crystal	space group	case	functional	result
intermetallic LaMg4Pd	Pmma	-	r²SCAN	mass density 4.01 g/cc; E_hull (compound itself excluded from the hull) 14 meV per atom; cohesive energy per atom 2.84 eV/atom; D(E_F) 0.70 per eV per atom
CsZnP (cesium zinc phosphide)	Cmce	-	HSE	calculated direct band gap 1.46 eV; calculated E_g^SOC 1.45 eV
Bi6UO12 (bismuth uranium oxide)	R-3	(11-20) surface	r²SCAN	valence band maximum below the vacuum level 5.3 eV
HgIn2Te3Se	P2_12_12_1	no spin	r2SCAN+rVV10	mass density 6.30 g/cc; cohesive energy per atom 2.72 eV/atom